r²SCAN run on Cr2P (P-62m) finished: average QTAIM atomic volume of Cr = 10.9 Å^3, average QTAIM atomic volume of P = 17.7 Å^3
r²SCAN run on Ni14IrGa (Amm2) finished: electron occupation of the 4p subshell per gallium atom = 2.7, gallium 4p band centre (filled states only, Fermi level at zero) = -4.70 eV
r²SCAN run on ScCoRu2C (P4/mmm) (remark: metallic, and in good metals electrons carry most of the heat) finished: B/G = 1.77, speed of longitudinal sound waves = 6.84 km/s, transverse sound velocity = 3.88 km/s, average acoustic velocity = 4.31 km/s, Debye temperature θD = 551 K, minimum lattice thermal conductivity = 1.5 W/(m K)
r²SCAN run on LiAg2SbCl6 (R3) finished: cell volume per atom = 24.0 Å^3/atom
r²SCAN run on K3HgPb4 (Pmmn) finished: formation enthalpy = -0.29 eV per atom
r²SCAN run on Lu3Pd4 (R-3) finished: Drude plasma frequency = 3.34 eV, r.m.s. Fermi speed = 4.85 ×10⁵ m/s, bulk resistivity × electron mean free path = 22.5 ×10⁻¹⁶ Ω m², minimum unscreened plasma frequency = 3.22 eV, highest plasma frequency ωp in any direction = 3.40 eV, resistivity × MFP along the best axis = 22.3 ×10⁻¹⁶ Ω m²
HSE run on C12H14O4S (P2_1) finished: calculated direct band gap = 4.82 eV, bandgap calculated with spin–orbit coupling (SOC) = 4.76 eV
r²SCAN+U run on BaDy2CoO5 (Immm) finished: stiffness coefficient c11 = 288 GPa, stiffness coefficient c12 = 57.0 GPa, stiffness coefficient c13 = 115 GPa, stiffness coefficient c22 = 285 GPa, stiffness coefficient c23 = 73.1 GPa, stiffness coefficient c33 = 249 GPa
r²SCAN run on CaGaAl (P4/nmm) finished: N(EF) = 0.26 per eV per atom
r²SCAN run on Mn3Fe3Si2 (R3m) finished: stiffness coefficient c11 = 277 GPa, stiffness coefficient c12 = 96.3 GPa, stiffness coefficient c13 = 51.0 GPa, stiffness coefficient c33 = 293 GPa, stiffness coefficient c44 = 50.9 GPa, stiffness coefficient c14 = -64.9 GPa
r²SCAN run on BaNi4As2 (Cmmm) finished: EFG Vzz (Ba) = -10.6 ×10²¹ V/m², (Vxx − Vyy)/Vzz at the Ba site = 0.04, magnitude of CQ(Ba) = 60.7 MHz, highest NQR transition frequency for Ba = 30.4 MHz, EFG Vzz (As) = -0.15 ×10²¹ V/m², (Vxx − Vyy)/Vzz at the As site = 0.80
GW (G0W0 from r²SCAN) run on AlN (Fm-3m) finished: calculated electronic band gap = 6.89 eV; vs experiment: AlN (P63mc): band gap = 6.28 eV
r²SCAN+U run on CuV2(PO4)3 (C2) finished: Drude plasma frequency = 0.31 eV, r.m.s. Fermi speed = 0.48 ×10⁵ m/s, bulk resistivity × electron mean free path = 261 ×10⁻¹⁶ Ω m², minimum unscreened plasma frequency = 0.18 eV, highest plasma frequency ωp in any direction = 0.47 eV, resistivity × MFP along the best axis = 130 ×10⁻¹⁶ Ω m²
r²SCAN+U run on CdMoSbO6 (P4_2nm) finished: first-neighbor distance r(Mo–O) = 1.91 angstrom, first-neighbor distance r(Sb–O) = 1.94 angstrom, first-neighbor distance r(Cd–O) = 2.16 angstrom
HSE run on Ba2CaCu2CdO6 (P4/mmm) finished: highest Cu on-site moment magnitude within atom-centered spheres = 0.65 μ_B
r²SCAN run on Au3Si (Pmmn) finished: cell volume per atom = 17.6 Å^3/atom
r²SCAN+rVV10 run on SrLaPd2Sb2 (P6_3/mmc) finished: first-neighbor distance r(Pd–Sb) = 2.63 angstrom, first-neighbor distance r(La–Sb) = 3.35 angstrom, first-neighbor distance r(Sr–Pd) = 3.44 angstrom
r²SCAN run on ZnTi5N6 (C2/m) finished: dip position in the reflection spectrum = 520 nm, reflectance at the dip = 20 %
r²SCAN run on Ag2Hf(PO4)2 (P-3) finished: stiffness coefficient c11 = 108 GPa, stiffness coefficient c12 = 31.5 GPa, stiffness coefficient c13 = 68.9 GPa, stiffness coefficient c33 = 138 GPa, stiffness coefficient c44 = 7.5 GPa, stiffness coefficient c14 = 2.3 GPa
r²SCAN run on AcFePH (P4/nmm) finished: magnetisation μ0M = 0.49 T, P(EF) = -38 %
r²SCAN+U run on CsNpPuCl6 (P-31c) finished: formation enthalpy = -2.34 eV per atom
r²SCAN run on Mn4Rh8Ga3Ge (R-3m) finished: ρλ along the worst axis = 21.3 ×10⁻¹⁶ Ω m², charge-current spin polarization Pj = 32 %
r²SCAN+U run on GaCrIrO6 (P4_2nm) finished: bulk modulus B = 234 GPa
r²SCAN run on Mg3Ir2CuIn3 (P-62m) finished: ε′(633 nm) = -13, imaginary part of the dielectric constant at a wavelength of 633 nm = 15